Simulation summary

- RuScZn2 (Fm-3m, cubic): r2SCAN meta-GGA magnetic moment 0.00 μB/atom